## Al, (111) face, 13.8-Å-thick slab
DFT (r2SCAN) results
mean nearest-neighbour (NN) spacing: 2.824 angstrom
geometric slab thickness excluding atomic radii: 11.60 angstrom
separation of the closest pair of atoms: 2.824 angstrom

## ZnI2 (P42/nmc), sheet, 2 layers
r²SCAN+D3(BJ) results
mean nearest-neighbour (NN) spacing: 2.623 angstrom
vertical distance between the top and bottom atoms: 9.520 angstrom
mean interlayer d-spacing: 6.304 angstrom

## Co1 Si2, thin (110)-oriented layer, t ≈ 10 Å, outermost Co atoms replaced with Ni
DFT (PBEsol) results
mean nearest-neighbour (NN) spacing: 2.295 angstrom
vertical distance between the top and bottom atoms: 7.773 angstrom
distance from a substituted site to the nearest host atom in the film: 2.274 angstrom

## Cd2 Mg3 Te6 Zn1 (Cm, monoclinic), (010) face, 6.8-Å-thick slab
DFT (r2SCAN) results
mean nearest-neighbour (NN) spacing: 2.717 angstrom
geometric slab thickness excluding atomic radii: 4.930 angstrom
separation of the closest pair of atoms: 2.651 angstrom